Calculations on HgTiAs₂O₈(101̄) (C2/m, monoclinic) with r2SCAN+rVV10 yield an electron affinity by the slab's functional of 5.92 eV and an ionisation energy by the slab's functional of 8.65 eV.
Calculations on the (001) face of thorium oxytelluride (ThOTe) (P4/nmm, tetragonal) with r2SCAN+rVV10 yield an electron affinity by the slab's functional of 4.96 eV and an ionisation energy by the slab's functional of 5.56 eV.